First-principles data

Task: estimate the r²SCAN result for Th2Rh6H (Fm-3m).
Answer: net spin moment 0.00 μ_B/atom

Task: estimate the r2SCAN+rVV10 result for Al(SO4)F (P-1).
Answer: net spin moment 0.00 μ_B/atom

Task: estimate the r²SCAN result for Sc5S7 (P-1).
Answer: net spin moment 0.00 μ_B/atom

Task: estimate the HSE06 result for Cs2CaTe2 (Ibam).
Answer: net spin moment 0.00 μ_B/atom